Simulation summary

Task: estimate the PBE result for SrPbF4 in P4/mmm.
Answer: energy of mixing from PbF2 and SrF2 in the Fm-3m structure -1.485 meV/atom